DFT results

Crystal	Space group	Functional	Heat of formation [eV/atom]
Sr5HgSi2	I4/mcm	r²SCAN	-0.47